Calculated properties

| formula | space group | system | functional | remark | result |
|---|---|---|---|---|---|
| low-cristobalite SiO2(101) (single-silanol coverage: 4.9 nm⁻²) | - | band of the Si-O stretch of OH bonded to Si (mixed with the bend of OH bonded to Si; motion of the slab's own bonds; 4 modes per cell) at the reacting site before the step O-H* + GaMe3 → O-GaMe2* + CH4, 1.6 nm² cell | r2SCAN+rVV10 | such values missed their lab check in r2SCAN+rVV10 | harmonic vibrational frequency of the band's lowest mode 891 1/cm; harmonic wave number of the uppermost mode in the band 952 1/cm |
| Si occupying Co sites at the coincidence-lattice interface of B20-structured CoSi(001) against N-terminated TiN(111) | - | one antisite atom per 1.15 nm², matched at 6:15 surface cells, rotated by 0°, TiN strained by 1.5% and -2.4% | RPBE | the same calculation in r2SCAN missed its lab check; an idealized interface, with no sites tried inside the TiN; the host has moments that may be an artifact; the interface was relaxed in a higher electronic state | Rice–Wang change in the work of separation per antisite atom on the TiN fracture surface (negative if embrittling) -0.66 eV |
| Al + Ca system (two neutral atoms in free space) | - | lowest electronic state found, spin-unrestricted | scalar-relativistic CCSD(T) | unlike r2SCAN's | net unpaired electron count at an internuclear distance of 1.1 Å 1; net unpaired electron count at an internuclear distance of 2.6 Å 1 |
| an O vacancy with added N near the interface of amorphous Al2O3 on amorphous InGa3Zn2O8 | - | 0.7 Å into the amorphous Al2O3 from interface 1 | HSE | one site in one model; the glass itself may hold the carrier; includes a wider rearrangement of the stack; this method missed its lab check | +1/0 CTL referenced to the VBM of amorphous InGa3Zn2O8 1.98 eV |
| Si2N2O | #36 | iron replacing silicon, charge -2, spin 2, about C1 symmetry, nucleus: N with 2 Si at 1.64 Å and 1 Fe at 1.98 Å, 1.98 Å from the atom with the most spin, mean of 2 alike | HSE | - | a_iso(¹⁴N) 2.63 MHz; ¹⁴N anisotropic hyperfine constant b (A∥ = a + 2b) 0.55 MHz; e²Qq/h (¹⁴N) 1.23 MHz; EFG asymmetry (V_xx − V_yy)/V_zz 0.82; Voronoi spin population of the atom 0.062 electrons; spin-up minus spin-down s occupation in the atom's PAW sphere 0.003 electrons |
| clean (110) facet of W | - | tetrakis(tert-butoxo)hafnium adsorbed on a full inhibitor layer of 3-hexyne (bound by hexyne → C6H9* + ½ H2; 3.4 per nm²), less one molecule per cell,, 1.48 nm² cell, gas at 10 Pa | transition-state theory on rev-vdW-DF2//r2SCAN+rVV10 | not checked against measurements; its electronic state is in doubt; with estimated vibrations | log10 of the fractional coverage of physisorbed or chemisorbed intact molecules in equilibrium with the gas at 250 °C, not counting reactions -9.4 |
| RhAl | #221 | carbon at an interstitial site | LAK + defect scattering theory | not checked against measurements | residual resistivity per atomic percent in the dilute limit 33.0 μΩ cm per at.% |
| an isolated pair of neutral N and Tl atoms | - | lowest electronic state found, relative to the separate atoms | scalar-relativistic PBE0 | not checked against measurements; lacks spin-orbit coupling, which matters here | interatomic potential at 0.8 Å 171.6 eV; interatomic potential at 0.9 Å 104.7 eV; interatomic potential at 1 Å 64.43 eV; interatomic potential at 1.1 Å 39.50 eV; interatomic potential at 1.2 Å 23.85 eV; interatomic potential at 1.3 Å 14.04 eV |
| an isolated pair of neutral Tc and Hf atoms | - | lowest electronic state found, relative to the separate atoms | scalar-relativistic MP2 | not checked against measurements | interatomic potential at 0.9 Å 346.0 eV; interatomic potential at 1 Å 202.4 eV |
| the aqueous cleavage of the Si-C bond of Si(OH)3-CH2SiH3 (a cluster model of SiC or SiCO) by water | - | 2 further explicit waters, in pure water, direct path with no adduct | ωB97M-V/C-PCM//B3LYP-D4 | this method missed its lab check | Gibbs free energy of the reactant complex relative to the separated reactants at 25 °C 9.9 kJ/mol; Gibbs energy of the transition state relative to the separated reactants (Si-O forms, Si-C breaks and H transfer, 25 °C) 197.4 kJ/mol; product-complex free energy at 25 °C, referenced to the free reactants -70.5 kJ/mol |
| B- and P-doped silica glass with B:P:Si = 3:2:14 (simulated as Si28B6P4O75) | - | one NH3 molecule | transition-state theory on rev-vdW-DF2 on r2SCAN+rVV10 geometries | not checked against measurements; the glass is a bond-switching model; may hold only below about 10^-1 Pa; uncertain by an order of magnitude or more; a real film may be far more permeable; in some cells a lower path may be missing, or the barrier is only a lower bound for its path | log10 of the permeation coefficient in mol/(m·s·Pa) (low-pressure limit, 25 °C, median of 5 cells) -24.3 |
| Rh on Pd's site in free-standing monolayer PdS2 (pentagonal) | - | - | r2SCAN+rVV10 | - | charge state with the lowest formation energy at midgap E_F 0.00 e |
| wurtzite AlN with Si replacing Al at the 180° domain wall on (11-20) | - | the armchair inversion boundary, charge +1, one defect per 107 Å² of wall, wall moving held flat | r2SCAN on r2SCAN+rVV10 geometries | not checked against measurements; uncorrected for its images' field, which can attract the wall | barrier to the wall stepping through the defect in the more favourable direction 2.638 eV; migration barrier for the domain-wall step through the defect, harder direction 2.638 eV; overall migration barrier of the domain wall past the defect in the easier direction 2.639 eV; overall migration barrier of the domain wall past the defect in the harder direction 2.639 eV |
| NiSi | #62 | unsupported nanowire of diameter 1.65 nm with its axis along [010], made, 60 atoms per repeat, as Ni30Si30 | r²SCAN | - | fraction of bulk bonds broken in the ideal cut (bond cutoff 2.72 Å) 15 %; fraction of atoms with CN < CN_bulk in the ideal bulk-truncated structure 43 % |
| Hf0.5Zr0.5O2:Pb (9.38 cat%) in the monoclinic P21/c phase with compensating V_O on 4.69% of sites | - | stress-free, one quasi-random Zr15Hf14Pb3O61 cell | r2SCAN+rVV10 | not checked against measurements | energy relative to the polar orthorhombic Pca2_1 phase 1.5 meV per formula unit |
| InGaZnO4 | #10 | indium vacancy paired with the oxygen vacancy, with its cations ordered, on the In site with 6 O neighbours at a mean 2.19 Å and the O site with 3 In + 1 Zn neighbours at a mean 2.12 Å, net spin 1 μB at charge +2 and 2 μB at charge +1, in a metastable form at charge +1 | HSE | one charge is never the lowest (negative U); from an extrapolated curve; such barriers missed their lab check, and real ones can be far lower | electron capture barrier E_b (classical, CCD, initial charge state q = +2) 0.21 eV; Marcus barrier for electron capture in charge state +2 0.23 eV; activation barrier for capture of a hole at charge +1, Marcus model 1.13 eV |
| lanthanum-doped wurtzite Al0.67Sc0.33N (8.33% of cation sites) | - | (0001) film at +1% biaxial strain, one quasi-random Al28Sc16La4N48 cell | DFT-LDA | the same calculation in r2SCAN+rVV10 missed its lab check | ε_∞,⊥ 5.96; high-frequency dielectric constant parallel to the c axis 6.14 |
| GaF3(01-12) at its fivefold site | - | reaction Ga(C2H5)* + 2 F* → Ga vacancy + GaF2(C2H5)(g) at a top Ga atom (originally bonded to 5 F), 2.01 nm² cell | rev-vdW-DF2//r2SCAN+rVV10 | not checked against measurements; a state may be metastable | desorption energy of the etching product 2.94 eV |
| nitrided SiO2 on Si(110) | - | N atom (bonded to 3 Si at 1.72 to 1.75 Å; 0.0 Å from the defect's centre; 0.2 Å into the Si from the interface) at an N dangling bond (backed by two Si) (charge 0; spin moment 1 μB; 0.2 Å into the Si from the interface) in a stack | r2SCAN ΔSCF on HSE06 geometries | atoms' shifts narrowly missed their lab check; one small model of the interface; the mean of any spin-split line; the defect has rebonded away from its first site | depth of the N 1s core level below the Si valence band maximum, calibrated using one measured XPS peak 397.11 eV |
| polar orthorhombic (Pca21) ZrO2 with Co on 3.12% of the cation sites and compensating vacancies on 1.56% of the O sites | - | stress-free, one quasi-random Zr31CoO63 cell, uniform polarization reversal with oxygen crossing the cation planes, through Pbcm | r2SCAN+rVV10 | this method missed its lab check; real films switch at far lower fields | intrinsic coercive field from the maximum slope of the switching path, forward 13.4 MV/cm; E_c,int from the path's maximum slope, backward direction 13.4 MV/cm |
| gas-phase dissociative ionization e⁻ + HfMe4 → HfMe3⁺ + CH3 + 2 e⁻ | - | - | PBE0-D3(BJ)//ωB97X-D3(BJ) | not checked against measurements | E_th (thermochemical, 0 K) 9.60 eV |
| diffusion of the Sc vacancy along the coincidence interface of Al3Sc(111) with two sheets of graphene | - | matched at 3:16 surface cells, rotated by 30°, graphene strained by 1.8% and 1.8% | r2SCAN+rVV10 | the same calculation in r2SCAN missed its lab check; an idealized interface | migration energy barrier in the [10-1] direction 1.67 eV; migration energy barrier in the [-12-1] direction 1.67 eV; lowest activation energy for migration along the boundary minus that in the bulk -2.22 eV; migration barrier in the easiest direction minus the bulk's, plus the segregation energy -2.22 eV |
| gas-phase proton-transfer reaction Al(C2H5)3 + HI → Al(C2H5)2I + C2H6 | - | - | PBE0-D3(BJ)//ωB97X-D3(BJ) | the same calculation in ωB97M-V missed its lab check on activation energies | enthalpy of activation at 298 K (singlet pathway, from separated reactants) -21.5 kJ/mol |
| NiCp adsorbed on Al/Ni-terminated NiAl(110) precovered with 2.1 I per nm² | - | 0.94 nm² cell | optB88-vdW//rev-vdW-DF2 | the same calculation in rev-vdW-DF2 missed its lab check on clean surfaces | formation energy E_f with respect to solid nickel and gaseous CH4 and H2 4.79 eV; change in adsorption energy relative to the clean surface (positive = weaker binding) -0.14 eV |
| aqueous conversion of [Ga(C3H6NO2)(H2O)4]²⁺ (octahedral, singlet, ligand bound by 1 amine N and 1 carboxyl O) to [Ga(C3H7NO2)(OH)(H2O)3]²⁺ (octahedral, singlet, ligand bound by 2 carboxyl O, protonated at amine N) | - | balanced by liquid water; ligand, in any protonation state: L-alaninate | r2SCAN-D4/SMD//B3LYP-D4 with no outer waters | not checked against measurements | standard ΔG at 25 °C 11.7 kJ/mol |
| wurtzite GaN | P63mc | Li on Ga's site, net spin 1 μB at charge -1 and 0 μB at charge -2 | DD-r2SCAN | such values missed their lab check | ΔE_rel at q = -1, initial geometry q = -2 0.66 eV; Huang–Rhys factor on the q = -1 potential energy surface, starting from the q = -2 structure 15; effective phonon energy at charge -1, -1/-2 configuration coordinate 37 meV; ΔE_rel at q = -2, initial geometry q = -1 0.83 eV; Huang–Rhys factor on the q = -2 potential energy surface, starting from the q = -1 structure 17; effective phonon energy at charge -2, -1/-2 configuration coordinate 45 meV |
| Σ33 (225)[1-10] symmetric tilt grain boundary in bcc Ta | - | - | PBEsol + spin-orbit coupling + Landauer transport | the same calculation in r2SCAN missed its lab check; may depend on the cell's size | resistance–area product (RA) 0.660 fΩ m²; 1 − T̄ (T̄ = mean electron transmission probability) 53.9 %; conductance per area from the Landauer formula 0.8171 ×10¹⁵ S/m² |
| amorphous Ga-Zn oxide (Ga:Zn = 1:5) | - | O atom (bonded to 4 Zn at 1.84 to 2.08 Å), defect-free, quenched sample 2 | r2SCAN with semicore states | such values missed their lab check; a learned potential made the glass | C_Q(¹⁷O) 1.50 MHz |
| gas-phase negative ion formation via e⁻ + LaH2(NH2) → LaH(NH2)⁻ + H | - | - | CCSD(T)//ωB97X-D3(BJ) | not checked against measurements | E_th (thermochemical, 0 K) 2.02 eV |
| Al(CH3)3 adsorbed on Al-terminated RuAl(100) precovered with 16.7 F per nm² | - | 1.07 nm² cell | optB88-vdW//rev-vdW-DF2 | the same calculation in rev-vdW-DF2 missed its lab check on clean surfaces; the surface itself rearranges; an adsorbed state may be short-lived | chemisorption or physisorption energy (negative if bound) -0.60 eV |
| otherwise H-covered Si(001)-2×1 | - | band of the Ge-H stretch of GeH bonded to Ge and two Si (one mode per cell) at the reacting site after the step SiH3CH3(g) → SiH2CH3* + H* (at the two atoms of one dimer (bare Ge and bare Ge)), 2.4 nm² cell | r2SCAN+rVV10 | the product may have lower forms | harm. freq. 2067 1/cm; Morse-corrected vibrational frequency 1986 1/cm; harmonic band position after H → D exchange 1471 1/cm |
| Al(CH3)2ClF on the Al-terminated (110) surface of Al3Ta | - | - | r2SCAN+rVV10//rev-vdW-DF2 | the same calculation in rev-vdW-DF2 missed its lab check | formation energy referenced to solid Al and gas-phase CH4, HCl, HF and H2 -3.39 eV |